DFT results

Formula, Space group, System, Method, Remark, Result
Rh2MoO6, No. 136, electron transport, r2SCAN with spin–orbit coupling, "The undoped crystal's own electrons and holes change the coefficient by 10 μV/K or more up to 10²¹ per cm³ at 300 K, up to 10²¹ at 600 K and up to 10²¹ at 900 K, and the second set's often at heavier doping and lower temperature too. Those values, of which some even have their sign reversed, hang on the overlap, and on giving electrons and holes the same relaxation time. r2SCAN can close a real gap. HSE06 gives these bands a gap of 0.63 eV", thermoelectric power at 900 K and a carrier density of 1e+18 cm⁻³ -31 uV/K; thermoelectric power at 900 K and a carrier density of 1e+19 cm⁻³ -31 uV/K; thermoelectric power at 900 K and a carrier density of 1e+20 cm⁻³ -33 uV/K; thermoelectric power at 900 K and a carrier density of 1e+21 cm⁻³ -48 uV/K
Cu2Cr3TiS8, R-3m, -, r2SCAN, -, net magnetic moment μ 0.58 μ_B/atom
Ba2LaInSe5, No. 36, -, r2SCAN and r2SCAN+rVV10, -, high-frequency relative permittivity 6.16; ε0 − ε∞ 7.27; refraction index 2.48; double refraction 0.097; reflectivity below the band gap 0.181; electronic polarizability volume 42.0 Å³ per formula unit
Ca4DyO(BO3)3, No. 8, -, r2SCAN, signs depend on the cell's orientation, ionic Pockels coefficient r62 -0.68 pm/V; ionic Pockels coefficient r33 0.76 pm/V; ionic Pockels coefficient r21 -0.25 pm/V; ionic Pockels coefficient r42 -0.53 pm/V; ionic Pockels coefficient r31 0.58 pm/V; ionic Pockels coefficient r11 0.66 pm/V
RbTlMgF4, I4mm, at 300 K, r2SCAN, -, median group velocity vg of the heat carriers in the direction of maximum thermal conductivity 1.6 km/s; median lifetime of phonons carrying heat along the best-conducting direction 1.1 ps
Ba4FeTaO8, No. 65, -, r2SCAN+U and HSE06, -, frequency of the strongest IR mode 317 cm⁻¹; integrated intensity of the strongest infrared absorption band 3040 km/mol; IR intensity summed over all modes 14389 km/mol; highest polar longitudinal optical phonon frequency 637 cm⁻¹
RbNiCl3, No. 194, -, r2SCAN+U and HSE06, -, highest polar longitudinal optical phonon frequency 281 cm⁻¹
Ti2FePtSb2, No. 122, -, r2SCAN, -, highest polar longitudinal optical phonon frequency 326 cm⁻¹
half-Heusler LaPdBi, -, -, r2SCAN and r2SCAN+rVV10, -, largest component of the Pockels tensor 7.02 pm/V; maximum n³r 577 pm/V; largest n³r divided by the dielectric constant along the field 27.0 pm/V; refraction index 4.349
Rb2CuVS4, No. 70, at 600 K, r2SCAN+rVV10, -, median phonon mean free path for heat conduction 4.1 nm; κ-weighted median phonon speed 1.9 km/s; median lifetime of the phonons responsible for heat conduction 2.2 ps
tetragonal Lu2Ge2O7, -, -, r2SCAN, -, rms thermal displacement of Lu atoms parallel to c at 298 K 0.064 Å; root-mean-square displacement of lutetium perpendicular to the c axis at 298 K 0.064 Å; rms thermal displacement of Ge atoms parallel to c at 298 K 0.068 Å; root-mean-square displacement of germanium perpendicular to the c axis at 298 K 0.060 Å; rms thermal displacement of O atoms parallel to c at 298 K 0.086 Å; root-mean-square displacement of oxygen perpendicular to the c axis at 298 K 0.088 Å
rock-salt TiN, -, -, r2SCAN, without LO-TO splitting, highest Γ-point phonon frequency 522 cm⁻¹